Within DFT-PBE, a (010)-oriented Co₂Ag₂Al₃ surface (Cm) (thickness t = 4.3 Å) is found to have a mean distance to the nearest neighbour of 2.441 Å, a distance between the film's outermost nuclei of 3.087 Å and a shortest distance between two atoms of 2.156 Å.
The (11-20) surface of ScAlN2 (R-3m) (6.1 Å film) was studied in DFT-PBE, where its mean distance to the nearest neighbour equals 1.938 Å, its distance between the film's outermost nuclei equals 4.747 Å and its shortest distance between two atoms equals 1.879 Å.
Within DFT-PBEsol, a (110)-oriented zinc-blende hafnium(IV) carbide surface (F-43m) (thickness t = 7.1 Å) is found to have a mean distance to the nearest neighbour of 2.094 Å, a distance between the film's outermost nuclei of 5.176 Å and a shortest distance between two atoms of 2.081 Å.
Within DFT-PBEsol, a (110)-oriented AlCu surface (P4/mmm) (thickness t = 7.9 Å) is found to have a mean distance to the nearest neighbour of 2.531 Å, a distance between the film's outermost nuclei of 6.280 Å and a shortest distance between two atoms of 2.441 Å.
The (0001) surface of hcp Ir (P63/mmc) (11.1 Å film) was studied in DFT-PBE, where its mean distance to the nearest neighbour equals 2.698 Å, its distance between the film's outermost nuclei equals 8.771 Å and its shortest distance between two atoms equals 2.693 Å.
Within DFT-PBE, the (100) surface of Ti6CN5 (C2/m) (13.6 Å film) is found to have a mean distance to the nearest neighbour of 2.075 Å, a distance between the film's outermost nuclei of 11.97 Å and a shortest distance between two atoms of 1.994 Å.
a (110)-oriented zircon-type hafnium(IV) silicate surface (thickness t = 11.6 Å) was studied in DFT-PBEsol, where its mean distance to the nearest neighbour equals 1.716 Å, its distance between the film's outermost nuclei equals 11.18 Å and its shortest distance between two atoms equals 1.622 Å.
a (100)-oriented HfNiGeSi surface (Pmn2₁) (thickness t = 5.8 Å) was studied in DFT-PBEsol, where its mean distance to the nearest neighbour equals 2.456 Å, its distance between the film's outermost nuclei equals 4.391 Å and its shortest distance between two atoms equals 2.290 Å.